DFT results

surface-hydroxylated m-ZrO2(-111) (4.5 OH_br/nm²), Zr atom (in C7H12NOZr; bonded to O, N and 5 C, and to 2 O of the surface) of the adsorbed product of the step O-Zr(C5H5)(NMe2)2* + H2O → O-Zr(C5H5)(NMe2)(OH)* + HNMe2 (earlier: ZrCp(NMe2)3 binds at O-H and loses NMe2 as HNMe2), coverage 0.75 × 10¹⁴ cm⁻² / r²SCAN ΔSCF on r²SCAN+rVV10 geometries (remark: not checked against measurements; the product may have lower forms; less sure for a transition metal in a compound) / core-level Zr 3d5/2 binding-energy shift (relative to Zr bonded to 3 N and 5 C in gaseous ZrCp(NMe2)3) 0.41 eV / initial-state part of the Zr 3d5/2 shift (relative to Zr bonded to 3 N and 5 C in gaseous ZrCp(NMe2)3) 1.18 eV / final-state (screening) part of the Zr 3d5/2 shift (relative to Zr bonded to 3 N and 5 C in gaseous ZrCp(NMe2)3) -0.77 eV